Calculated properties

Q: What does r2SCAN meta-GGA give for substitutional Zn on the W site in amorphous Ni55W45 (mean over sites) (remark: not checked against measurements; a learned potential made the glass; only 1 site gave a value; sites were chosen for an easy hop of the host's atom)?
A: The vacancy binding energy, Eb, with a neighbouring W vacancy (positive if attractive) is 0.03 eV and the energy barrier for hopping into an adjacent W vacancy is 0.12 eV.

Task: estimate the PBEsol on r²SCAN geometries result for V on W's site in amorphous WSi2 (mean over sites) (remark: not checked against measurements; a learned potential made the glass; sites were chosen for an easy hop of the host's atom).
Answer: vacancy binding energy, Eb, with a neighbouring W vacancy (positive if attractive) -0.12 eV, energy barrier for hopping into an adjacent W vacancy 2.02 eV and Ea(vacancy hop) − Ea(W self-hop), from barrier difference minus vacancy binding -0.21 eV

Q: What does RPBE on r²SCAN geometries give for substitutional Zr on the W site in amorphous W39Si23N38 (mean over sites) (remark: not checked against measurements; a learned potential made the glass; some hops don't start from their lowest state; sites were chosen for an easy hop of the host's atom)?
A: The vacancy binding energy, Eb, with a neighbouring W vacancy (positive if attractive) is -0.05 eV, the energy barrier for hopping into an adjacent W vacancy is 0.79 eV and the Ea(vacancy hop) − Ea(W self-hop), from barrier difference minus vacancy binding is -0.45 eV.

Task: estimate the PBEsol on r²SCAN geometries result for substitutional Na on the W site in amorphous W50Si20N30 (mean over sites) (remark: not checked against measurements; a learned potential made the glass; some hops differ from the host atom's; only 2 sites gave a value; sites were chosen for an easy hop of the host's atom).
Answer: vacancy binding energy, Eb, with a neighbouring W vacancy (positive if attractive) 0.44 eV

Q: What does RPBE on r²SCAN geometries give for substitutional Pt on the W site in amorphous W2C (mean over sites) (remark: not checked against measurements; a learned potential made the glass; only 1 site gave a value; sites were chosen for an easy hop of the host's atom)?
A: The vacancy binding energy, Eb, with a neighbouring W vacancy (positive if attractive) is -0.73 eV, the energy barrier for hopping into an adjacent W vacancy is 1.03 eV and the Ea(vacancy hop) − Ea(W self-hop), from barrier difference minus vacancy binding is 0.79 eV.